DFT results

[r2SCAN+rVV10] Ruddlesden–Popper (RP) compound Sr5Ti4O13, (001) film at -2% biaxial strain, space group Ccce, the ideal Ruddlesden-Popper cell's axes a ≤ b (remark: not checked against measurements): lattice constant a = 3.815 Å, cell length b = 3.815 Å, c lattice parameter = 36.449 Å, V per formula unit = 265.23 Å3, ⟨B–X–B⟩ angle (B = octahedral cation, X = bridging anion) = 172.2 °